{"formula": "clean vicinal Si(001)-2×1 with rebonded SB steps", "case": "reaction AsH2C(CH3)3(g) → AsHC(CH3)3* + H* (dissociative adsorption) at two neighbouring rebonded atoms at a step's foot (bare Si and bare Si), 4.73 nm² surface cell", "xc": "HSE06-D3(BJ)//r2SCAN+rVV10", "remark": "r2SCAN+rVV10 missed its lab check on barriers; a structure isn't fully relaxed; the steps were kept buckled, though a level form with spins is lower in some methods", "reverse activation barrier E_a(rev) [eV]": 1.29}